Simulation summary

Task: estimate the PBEsol ΔSCF on r2SCAN+rVV10 geometries result for a C atom (in C9H17N2Zr; bonded to H, 2 C and Zr; one of 5 alike) of the adsorbed product of the step O-H* + ZrCp(NMe2)3 → O-Zr(C5H5)(NMe2)2* + HNMe2 on amorphous HfO$_2$ bearing 6.7 OH groups per square nanometer (coverage = 0.84/nm2) (remark: not checked against measurements; one small patch, and a learned potential made the glass; the product may have lower forms).
Answer: C 1s BE shift referenced to C bonded to H, 2 C and Zr in gas-phase ZrCp(NMe2)3 -0.92 eV

Q: What does r2SCAN ΔSCF on r2SCAN+rVV10 geometries give for a C atom (in C3H9Si; bonded to 3 H and Si, and to Cu of the surface) of reacted SiMe3Cl (split into C3H9Si (on Cu and O) and Cl (on Cu)) on clean (111)-oriented Cu$_2$O surface (coverage = 0.81/nm2) (remark: not checked against measurements; another termination may be more stable; the surface is metastable, as it has a lower form; includes a rearrangement of the slab; other products may be lower)?
A: The C 1s CLS (ref.: C bonded to 3 H and 1 Si in gas-phase TMSCl) is -0.45 eV, the ΔE$_{IS}$(C 1s) relative to C bonded to 3 H and Si in gaseous SiMe3Cl is 1.61 eV and the final-state (screening) part of the C 1s shift relative to C bonded to 3 H and Si in gaseous SiMe3Cl is -2.06 eV.

Task: estimate the r2SCAN ΔSCF on r2SCAN+rVV10 geometries result for a C atom (bonded to 3 H and C) of intact adsorbed EtOH on bare (111)-oriented palladium surface (coverage = 0.95/nm2) (remark: not checked against measurements).
Answer: core-level C 1s binding-energy shift (relative to C bonded to 3 H and C in gaseous EtOH, after adding the adsorbate-free surface's work function) -1.19 eV, initial-state part of the C 1s shift (relative to C bonded to 3 H and C in gaseous EtOH, after adding the adsorbate-free surface's work function) 1.13 eV and final-state (screening) part of the C 1s shift (relative to C bonded to 3 H and C in gaseous EtOH, after adding the adsorbate-free surface's work function) -2.32 eV

Task: estimate the r2SCAN ΔSCF on r2SCAN+rVV10 geometries result for a C atom (in C6H18Cl2GeSbSi2; bonded to 3 H and Si; one of 6 alike) of the adsorbed product of the step O-GeCl3* + Sb(SiMe3)3 → O-GeCl2(Sb(SiMe3)2)* + SiMe3Cl (earlier: GeCl4 binds at O-H and loses Cl as HCl) on (101) face of alpha-cristobalite SiO$_2$ carrying 4.9 hydroxyls per square nanometre as single silanols (coverage = 0.61/nm2) (remark: not checked against measurements; the product may have lower forms; less sure, as electrons probably drifted into a level that the hole pulls down).
Answer: core-level C 1s binding-energy shift (relative to C bonded to 3 H and Si in gaseous Sb(SiMe3)3) 0.16 eV and final-state (screening) part of the C 1s shift (relative to C bonded to 3 H and Si in gaseous Sb(SiMe3)3) -0.45 eV